Within ωB97M-V//ωB97X-D3(BJ), the gas-phase dissociation SiH2(nPr)⁺ → SiH(nPr)⁺ + H (remark: not checked against measurements) is found to have an energy change on dissociation at 0 K of 3.82 eV. the gas-phase dissociation MoCl4(OiPr)⁻ → MoCl3(OiPr)⁻ + Cl was studied in ωB97M-V//ωB97X-D3(BJ) (remark: not checked against measurements; far from the other functionals), where its energy change on dissociation at 0 K equals 3.56 eV. the RuH(PF$_3$)⁺ + PF$_3$ dissociation channel of isolated RuH(PF$_3$)$_2$⁺ was studied in ωB97M-V//ωB97X-D3(BJ) (remark: not checked against measurements), where its energy change on dissociation at 0 K equals 2.14 eV. Within ωB97M-V//ωB97X-D3(BJ), SH neutral loss (SiF(SH)⁻ → SiF⁻, gas phase) (remark: not checked against measurements) is found to have an energy change on dissociation at 0 K of 3.56 eV. the gas-phase dissociation MoCl3(NMe2)⁻ → MoCl3⁻ + NMe2 was studied in ωB97M-V//ωB97X-D3(BJ) (remark: not checked against measurements), where its energy change on dissociation at 0 K equals 2.51 eV. Within ωB97M-V//ωB97X-D3(BJ), the gas-phase dissociation SnH2(PMe3)⁺ → SnH2 + PMe3⁺ (remark: not checked against measurements) is found to have an energy change on dissociation at 0 K of 2.13 eV. Within ωB97M-V//ωB97X-D3(BJ), the gas-phase dissociation BMe2F⁺ → BMeF + CH3⁺ (remark: not checked against measurements) is found to have an energy change on dissociation at 0 K of 3.96 eV. Within ωB97M-V//ωB97X-D3(BJ), the gas-phase dissociation BFI2⁺ (rearranged) → BFI + I⁺ (remark: not checked against measurements) is found to have an energy change on dissociation at 0 K of 4.12 eV. anion dissociation (SiOF$_2$⁻ → SiF$_2$ + O⁻, gas phase) was studied in ωB97M-V//ωB97X-D3(BJ) (remark: not checked against measurements), where its energy change on dissociation at 0 K equals 5.11 eV. Within ωB97M-V//ωB97X-D3(BJ), the gas-phase dissociation FeF(CO)⁻ → Fe(CO)⁻ + F (remark: not checked against measurements; spin-contaminated) is found to have an energy change on dissociation at 0 K of 6.10 eV. the gas-phase dissociation LaCl2(SMe)⁻ → LaCl(SMe)⁻ + Cl was studied in ωB97M-V//ωB97X-D3(BJ) (remark: not checked against measurements), where its energy change on dissociation at 0 K equals 5.56 eV. Within ωB97M-V//ωB97X-D3(BJ), the gas-phase dissociation SiMe2(NiPr2)⁺ → SiMe2 + NiPr2⁺ (rearranged) (remark: not checked against measurements) is found to have an energy change on dissociation at 0 K of 2.67 eV. the gas-phase fragmentation of C$_2$F$_3$Br⁺ to F⁺ and neutral CF$_2$CBr (parent molecule: bromotrifluoroethylene) was studied in ωB97M-V//ωB97X-D3(BJ) (remark: not checked against measurements), where its energy change on dissociation at 0 K equals 13.10 eV. Within ωB97M-V//ωB97X-D3(BJ), the gas-phase fragmentation of InClBr$_2$⁺ to Cl⁺ and neutral InBr$_2$ (remark: not checked against measurements) is found to have an energy change on dissociation at 0 K of 6.33 eV. the reaction CF$_2$Cl$_2$⁺(g) → CFCl$_2$⁺(g) + F(g) was studied in ωB97M-V//ωB97X-D3(BJ) (remark: not checked against measurements), where its energy change on dissociation at 0 K equals 1.44 eV. Within ωB97M-V//ωB97X-D3(BJ), the gas-phase dissociation InMe3(OMe2)⁺ → InMe2(OMe2)⁺ + CH3 (remark: not checked against measurements) is found to have an energy change on dissociation at 0 K of 0.40 eV.